First-principles data

Rb2AcPuS4 in P2/m
functional: r²SCAN+rVV10
total magnetic moment per atom: 0.6 μB per atom

Cr<sub>3</sub>P<sub>4</sub>Pt in Pm, no. 6
functional: r2SCAN meta-GGA
total magnetic moment per atom: 0.5 μB per atom

Ga<sub>2</sub>La<sub>5</sub>Te<sub>2</sub> in Cmce, no. 64
functional: r²SCAN+rVV10
total magnetic moment per atom: 0.3 μB per atom

CdCsCuF<sub>6</sub> in Imma, no. 74
functional: r2SCAN meta-GGA
total magnetic moment per atom: 0.0 μB per atom

C12H14FeN4O6 in P-1
functional: r²SCAN+rVV10
total magnetic moment per atom: 0.0 μB per atom

Co<sub>5</sub>Ir in Cmmm, no. 65
functional: r2SCAN meta-GGA
total magnetic moment per atom: 1.8 μB per atom

Cu(NO<sub>3</sub>)<sub>2</sub>·6H<sub>2</sub>O in P-1, no. 2
functional: r²SCAN+rVV10
total magnetic moment per atom: 0.0 μB per atom

MgSc<sub>7</sub> in I4mm, no. 107
functional: r2SCAN meta-GGA
total magnetic moment per atom: 0.0 μB per atom

GeO<sub>24</sub>P<sub>6</sub>Ta<sub>3</sub> in R3, no. 146
functional: r2SCAN meta-GGA
total magnetic moment per atom: 0.0 μB per atom

Cs<sub>2</sub>Np<sub>3</sub>O<sub>14</sub>Se<sub>2</sub> in P-1, no. 2
functional: r2SCAN meta-GGA
total magnetic moment per atom: 0.0 μB per atom

C<sub>2</sub>H<sub>12</sub>FeN<sub>10</sub>O<sub>6</sub> in P-1, no. 2
functional: r²SCAN+rVV10
total magnetic moment per atom: 0.1 μB per atom

Cs2ScV3F12 in R-3m
functional: r²SCAN+U
total magnetic moment per atom: 0.4 μB per atom

Ag<sub>2</sub>AuCl<sub>8</sub>Np in P-1, no. 2
functional: r²SCAN+rVV10
total magnetic moment per atom: 0.0 μB per atom

Ga<sub>3</sub>Ni<sub>12</sub>Si in P4/mmm, no. 123
functional: r2SCAN meta-GGA
total magnetic moment per atom: 0.2 μB per atom

Hf3Co2Ga3 in Cmcm
functional: r2SCAN meta-GGA
total magnetic moment per atom: 0.0 μB per atom

TiMoF6 in C2/m
functional: r²SCAN+U
total magnetic moment per atom: 0.0 μB per atom